DFT results

r²SCAN run on Y4HfRh5 in P4/mmm finished: heat of formation = -0.92 eV per atom
GGA-PBEsol run on NaSrHfNbO6 in F-43m finished: heat of formation = -3.04 eV per atom